DFT results

Compound  System  Method  Remark  Energy of the hydroxyl pair with respect to the undissociated molecule [eV]
one added water molecule (whole or as two hydroxyls) in amorphous InGaZnO4  at a site beside a void where it rests at charge 0 as two hydroxyls, with O bonded to Zn at 2.09 Å, In at 2.16 Å, In at 2.56 Å, and O bonded to In at 2.16 Å, In at 2.18 Å  HSE06  a learned potential made the glass; not checked against measurements, and a related check on crystals missed; one site in one model  -0.20